Crystal	Case	Functional	Remark	Result
bilayer InTe (GaSe type), antiparallel, AbbA CbbC	stacking listed bottom to top, anions in uppercase	optB86b-vdW	not checked against measurements	VBM relative to the vacuum level above -5.180 eV; conduction band edge Ec relative to the vacuum level on the upper side -4.244 eV
single CuInP2S6-type layer of CuLaP2S6	relaxed from polar initial geometry, dipole pointing downward	r2SCAN+rVV10	not checked against measurements; another form is lower than the polar one	valence band maximum at the Γ point with respect to the top-surface vacuum level -6.271 eV; E_CBM(K) − E_vac (top side) -4.013 eV
bilayer of GaSe-type Ga2SSe (Se-Ga-Ga-S from the bottom) on PtSe2 in AbC BccB stacking	site letters run upward, cations lowercase and anions uppercase, layers constrained to equal in-plane lattice constants	LDA	not checked against measurements	VBM relative to the vacuum level above -5.682 eV; conduction band edge Ec relative to the vacuum level on the upper side -4.570 eV
a parallel bilayer of H-WTe2 on PtS2 in AbC BcB stacking	sites lettered from the bottom, anions in capitals, strained to a common lattice	LDA	not checked against measurements	VBM relative to the vacuum level above -5.036 eV; conduction band edge Ec relative to the vacuum level on the upper side -4.421 eV
antiparallel bilayer of GaSe-type AlSe on HfSe2 in AbC AccA stacking	site letters run upward, cations lowercase and anions uppercase, layers constrained to equal in-plane lattice constants	HSE06 on r2SCAN+rVV10 geometries	not checked against measurements	valence band maximum at the Γ point with respect to the top-surface vacuum level -6.051 eV; layer 1 character of the valence-band maximum (bottom layer = 1) 100 %; layer 2 character of the valence-band maximum (bottom layer = 1) 0.00 %; E_CBM(M) − E_vac (top side) -4.789 eV; wavefunction weight on layer 1 from the bottom at the conduction band edge Ec 100 %; wavefunction weight on layer 2 from the bottom at the conduction band edge Ec 0.00 %
bilayer of GaSe-type GaInS2 (S-Ga-In-S from the bottom) on SnSe2 in AbC BccB stacking	site letters run upward, cations lowercase and anions uppercase, layers constrained to equal in-plane lattice constants	rev-vdW-DF2	not checked against measurements	VBM relative to the vacuum level above -6.262 eV; conduction band edge Ec relative to the vacuum level on the upper side -5.653 eV
bilayer of SnSSe (Se-Sn-S from the bottom) on SnSSe (S-Sn-Se from the bottom) in AbC AbC stacking	stacking listed bottom to top, anions in uppercase	rev-vdW-DF2 with spin-orbit coupling	not checked against measurements	valence band maximum at the Γ point with respect to the top-surface vacuum level -6.316 eV; layer 1 character of the valence-band maximum (bottom layer = 1) 50 %; layer 2 character of the valence-band maximum (bottom layer = 1) 50 %; E_CBM(M) − E_vac (top side) -5.699 eV; wavefunction weight on layer 1 from the bottom at the conduction band edge Ec 50 %; wavefunction weight on layer 2 from the bottom at the conduction band edge Ec 50 %
α-In2Se3-structured AlInSe2Te monolayer ordered Se-Al-Te-In-Se from its bottom face	polarization-flipped form with the fourfold metal on top, at the lattice of the polar form with the fourfold metal at the bottom	LDA	not checked against measurements; the polar form is unstable	VBM relative to the vacuum level above -4.853 eV; conduction band edge Ec relative to the vacuum level on the upper side -4.336 eV